r2SCAN gives Ho:HfO2 in the antipolar Pbca phase, 18.8 cation% Ho, with compensating V_O on 4.69% of O sites (zero pressure, one Hf26Ho6O61 SQS) (remark: not checked against measurements; the polar phase is strongly distorted; a more distorted form of the stress-free antipolar phase is lower) an energy relative to the polar Pca21 phase of 1.1 meV per formula unit.
HSE06 on r2SCAN+rVV10 geometries predicts that antipolar orthorhombic (Pbca) ZrO2 with Eu on 6.25% of the cation sites and compensating vacancies on 1.56% of the O sites (stress-free, one quasi-random Zr30Eu2O63 cell) (remark: not checked against measurements) has an energy relative to the polar Pca21 phase of -0.2 meV per formula unit.
r2SCAN gives (Sr, Nb)-codoped t-HfO2 (P42/nmc) with dopants on 6.25% and 12.5% of cation sites, respectively (zero pressure, one Hf26Nb4Sr2O64 SQS) (remark: the same calculation in r2SCAN+rVV10 missed its lab check; the tetragonal cell is distorted, and is tetragonal only on average) an energy relative to the polar Pca21 phase of 18.0 meV per formula unit.
r2SCAN+rVV10 predicts that zinc and tungsten co-doped Hf0.5Zr0.5O2, antipolar orthorhombic phase (Pbca), at 6.25% and 6.25% of cation sites, respectively (zero pressure, one Hf14Zr14Zn2W2O64 SQS) (remark: not checked against measurements) has an energy relative to the polar Pca21 phase of -9.2 meV per formula unit.
LDA gives (Si, Ti)-codoped t-HfO2 (P42/nmc) with dopants on 6.25% and 6.25% of cation sites, respectively (zero pressure, one Hf28Si2Ti2O64 SQS) (remark: the same calculation in r2SCAN+rVV10 missed its lab check; the polar phase is strongly distorted; the tetragonal cell is distorted, and is tetragonal only on average) an energy relative to the polar Pca21 phase of -20.9 meV per formula unit.
r2SCAN+rVV10 gives antipolar orthorhombic (Pbca) ZrO2 with Sr on 6.25% of the cation sites and W on 6.25% of the cation sites (stress-free, one quasi-random Zr28Sr2W2O64 cell) (remark: not checked against measurements) an energy relative to the polar Pca21 phase of -13.0 meV per formula unit.
HSE06 on r2SCAN+rVV10 geometries gives tetragonal (P42/nmc) ZrO2:Tm with Tm at a cation-site fraction of 18.8% and compensating V_O at an O-site fraction of 4.69% (zero pressure, one Zr26Tm6O61 SQS) (remark: the same calculation in r2SCAN+rVV10 missed its lab check; the polar phase is strongly distorted; nearer to cubic than to tetragonal) an energy relative to the polar Pca21 phase of -58.4 meV per formula unit.
LDA gives yttrium–titanium co-doped tetragonal HfO2 (P42/nmc), on 12.5% and 6.25% of cation sites respectively, with 3.12% of O sites vacant as compensation (zero pressure, one Hf26Y4Ti2O62 SQS) (remark: the same calculation in r2SCAN+rVV10 missed its lab check; the polar phase is strongly distorted; the tetragonal cell is distorted, and is tetragonal only on average) an energy relative to the polar Pca21 phase of -26.2 meV per formula unit.
PBEsol gives ZrO2:Tb (6.25 cat%) in the monoclinic P21/c phase with compensating V_O on 1.56% of sites (zero pressure, one Zr30Tb2O63 SQS) (remark: not checked against measurements) an energy relative to the polar Pca21 phase of -42.1 meV per formula unit.
HSE06 on r2SCAN+rVV10 geometries gives La-substituted tetragonal HfO2 (P42/nmc) at 12.5% of cation sites with compensating vacancies at 3.12% of O sites, in a planar dopant arrangement filling adjacent cation planes in turn normal to the a axis of the polar phase (fully relaxed Hf28La4O62 supercell) (remark: the same calculation in r2SCAN+rVV10 missed its lab check; the tetragonal cell is distorted, and is tetragonal only on average) an energy relative to the polar Pca21 phase of -34.1 meV per formula unit.
PBEsol predicts that yttrium and vanadium co-doped HfO2, antipolar orthorhombic phase (Pbca), at 9.38% and 9.38% of cation sites, respectively (zero pressure, one Hf26Y3V3O64 SQS) (remark: not checked against measurements) has an energy relative to the polar Pca21 phase of 9.6 meV per formula unit.
PBEsol gives strontium and molybdenum co-doped HfO2, antipolar orthorhombic phase (Pbca), at 3.12% and 3.12% of cation sites, respectively (zero pressure, one Hf30SrMoO64 SQS) (remark: not checked against measurements) an energy relative to the polar Pca21 phase of -17.9 meV per formula unit.
LDA gives Sc/H co-doped o-HfO2 (nonpolar Pbcn, Sc on 6.25% of cation sites, H on 3.12% of anion sites) (zero pressure, one Hf30Sc2O62H2 SQS) (remark: not checked against measurements) an energy relative to the polar Pca21 phase of 137.0 meV per formula unit.
LDA gives Si-Ti co-doped m-ZrO2 (P21/c), 3.12 cat% Si and 3.12 cat% Ti (zero pressure, one Zr30SiTiO64 SQS) (remark: not checked against measurements; the polar phase is strongly distorted) an energy relative to the polar Pca21 phase of -38.8 meV per formula unit.
r2SCAN+rVV10 gives barium and tungsten co-doped ZrO2, antipolar orthorhombic phase (Pbca), at 6.25% and 6.25% of cation sites, respectively (zero pressure, one Zr28Ba2W2O64 SQS) (remark: not checked against measurements) an energy relative to the polar Pca21 phase of -9.8 meV per formula unit.
r2SCAN predicts that antipolar orthorhombic (Pbca) ZrO2 with Mg on 6.25% of the cation sites and W on 6.25% of the cation sites (stress-free, one quasi-random Zr28Mg2W2O64 cell) (remark: not checked against measurements) has an energy relative to the polar Pca21 phase of -2.7 meV per formula unit.
LDA gives K:ZrO2 in the antipolar Pbca phase, 6.25 cation% K, with compensating V_O on 4.69% of O sites (zero pressure, one Zr30K2O61 SQS) (remark: not checked against measurements; a more distorted form of the stress-free polar phase is lower) an energy relative to the polar Pca21 phase of -22.7 meV per formula unit.
r2SCAN predicts that Hf0.75Zr0.25O2:Ga (6.25 cat%) in the monoclinic P21/c phase with compensating V_O on 1.56% of sites (zero pressure, one Hf23Zr7Ga2O63 SQS) (remark: not checked against measurements) has an energy relative to the polar Pca21 phase of -55.5 meV per formula unit.
HSE06 on r2SCAN+rVV10 geometries predicts that tetragonal (P42/nmc) Hf0.5Zr0.5O2 with Na on 6.25% of the cation sites and compensating vacancies on 4.69% of the O sites (stress-free, one quasi-random Hf15Zr15Na2O61 cell) (remark: the same calculation in r2SCAN+rVV10 missed its lab check; the tetragonal cell is distorted, and is tetragonal only on average) has an energy relative to the polar Pca21 phase of -48.9 meV per formula unit.
PBEsol gives monoclinic (P21/c) ZrO2 with S on 1.56% of the anion sites (stress-free, Zr32O63S cell) (remark: not checked against measurements) an energy relative to the polar Pca21 phase of -53.6 meV per formula unit.
HSE06 on r2SCAN+rVV10 geometries predicts that (Ba, Ta)-codoped t-HfO2 (P42/nmc) with dopants on 3.12% and 6.25% of cation sites, respectively (zero pressure, one Hf29Ta2BaO64 SQS) (remark: the same calculation in r2SCAN+rVV10 missed its lab check; the tetragonal cell is distorted, and is tetragonal only on average) has an energy relative to the polar Pca21 phase of 41.4 meV per formula unit.
HSE06 on r2SCAN+rVV10 geometries predicts that gallium and phosphorus co-doped Hf0.5Zr0.5O2, antipolar orthorhombic phase (Pbca), at 6.25% and 6.25% of cation sites, respectively (zero pressure, one Hf14Zr14Ga2P2O64 SQS) (remark: not checked against measurements) has an energy relative to the polar Pca21 phase of 38.7 meV per formula unit.